Calculated properties

Crystal & System & Functional & Remark & Result \\
\hline
amorphous Al2O3 with 7.2 OH per 100 Å² of surface & Mo(CO)6 adsorbed on a full inhibitor layer of methanethiol (bound by MeSH + OH* → CH3S* + H2O; 4.5 per nm²), cell footprint 1.11 nm² & transition-state theory on optB88-vdW//r2SCAN+rVV10 & not checked against measurements; one patch of a glass that a learned potential made; the slab has a lower form; with estimated vibrations & Arrhenius desorption activation energy of the intact molecule at 250 °C 0.71 eV; log10 of the molecular desorption rate constant in s⁻¹ at 150 °C 8.0; log10 of the molecular desorption rate constant in s⁻¹ at 250 °C 9.6; log10 of the molecular desorption rate constant in s⁻¹ at 350 °C 10.7 \\
Cu(111) (clean surface) & (cyclopentadienyl)tris(dimethylamido)hafnium adsorbed on a full inhibitor layer of CF3COOH (bound by CF3COOH → C2O2F3* + ½ H2; 6.1 per nm²), cell footprint 1.48 nm² & transition-state theory on r2SCAN+rVV10 & not checked against measurements; the adsorbed precursor is ionized, so this holds only at about one per cell; with estimated vibrations & Arrhenius desorption activation energy of the intact molecule at 250 °C 0.93 eV; log10 of the pre-exponential factor for molecular desorption in s⁻¹ at 250 °C 19.1; log10 of the molecular desorption rate constant in s⁻¹ at 150 °C 8.0; log10 of the molecular desorption rate constant in s⁻¹ at 250 °C 10.2; log10 of the molecular desorption rate constant in s⁻¹ at 350 °C 11.6 \\